| Compound | Symmetry | System | Functional | Result |
|---|---|---|---|---|
| SnGePbSi5 | Cm | neutral Sn vacancy, 32-atom cell | DFT-LDA | D(E) averaged from about 0.4 eV below to about 0.4 eV above EF 0.262 states/eV per atom |
| RhV3Nb2 | P63/mmc | - | DFT (PBEsol) | D(E) averaged from about 0.4 eV below to about 0.4 eV above EF 1.052 states/eV per atom; G_Hill 82.32 GPa; aggregate Young's modulus Y (VRH) 219.5 GPa; C11 321.8 GPa; C12 152.1 GPa; C13 169.5 GPa |
| Al4RhYGe2 | R-3m | - | DFT-LDA | D(E) averaged from about 0.4 eV below to about 0.4 eV above EF 0.276 states/eV per atom |
| GaPd8Ge2 | Immm | Cd_Pd center (next to 2 Ga, 2 Ge and 7 Pd), dopant: Cd, 4.17% | r²SCAN+rVV10 | D(E) averaged from about 0.4 eV below to about 0.4 eV above EF 0.297 states/eV per atom |
| Cr6HoGe6 | P6/mmm | - | HISS | D(E) averaged from about 0.4 eV below to about 0.4 eV above EF 0.426 states/eV per atom; spin polarization ratio near the Fermi energy -33.08 %; largest single-site spin moment (m_max) 3.322 Bohr magnetons |
| Ta10Ge7 | P-31m | - | DFT (r2SCAN) | D(E) averaged from about 0.4 eV below to about 0.4 eV above EF 0.435 states/eV per atom |
| Cu8Pt3 | C2/m | C_i^{0} center, 33-atom supercell | DFT (PBEsol) | D(E) averaged from about 0.4 eV below to about 0.4 eV above EF 0.377 states/eV per atom |
| AgPd6Pt | Fm-3m | Cd_Pd center, 1 of 24 replaced | OFR2 | D(E) averaged from about 0.4 eV below to about 0.4 eV above EF 1.273 states/eV per atom |